| Formula | Space group | Theory | Remark | Formation energy from the elements [eV atom⁻¹] |
|---|---|---|---|---|
| Be2Al2Si2P5N | P1, No. 1 | HSE06 hybrid DFT | doubtful: it includes the strain energy of another functional's geometry | -0.5 |
| Z-phase TaCrN | P4/nmm | HSE06 hybrid DFT | - | -0.5 |
| Be2CuAlTe4 | I-42m, No. 121 | SCAN | doubtful: it includes the strain energy of another functional's geometry | -0.4 |
| Ca2NiCu | Amm2, No. 38 | GGA-PBEsol | - | -0.1 |
| Sc5N4 | R-3m, No. 166 | PET-OMAD-S (machine-learned potential) | doubtful: it includes the strain energy of another functional's geometry | -1.9 |
| ReIr3 | P6_3/mmc, No. 194 | PET-OMat-S (machine-learned potential) | - | -0.1 |
| Ti3NbC3N | Amm2, No. 38 | HSE06 hybrid DFT | doubtful: it includes the strain energy of another functional's geometry | -1.2 |
| CaMg6Sc | P-6m2 | r2SCAN+SOC | doubtful: it includes the strain energy of another functional's geometry | 0.0 |
| Sn3S2Se4 | P-3m1, No. 164 | HSE06 hybrid DFT | doubtful: it includes the strain energy of another functional's geometry | -0.4 |
| ZrRhPdAg | Pmmm | PET-OMat-S (machine-learned potential) | - | -0.6 |
| BaAl2Sn3 | P6/mmm, No. 191 | r2SCAN+SOC | - | -0.1 |
| La3Bi2Te | Immm, No. 71 | r2SCAN meta-GGA | - | -1.5 |
| La2RuCuC | P4/mmm, No. 123 | N12 | - | -0.1 |
| In2PSb | R3m, No. 160 | PET-MAD-S 1.6 (machine-learned potential) | - | -0.2 |
| CaCl4 | P-1 | rVV10 | doubtful: it includes the strain energy of another functional's geometry | -1.6 |
| TaAlB4 | P6/mmm, No. 191 | rev-vdW-DF2 | doubtful: it includes the strain energy of another functional's geometry | -0.4 |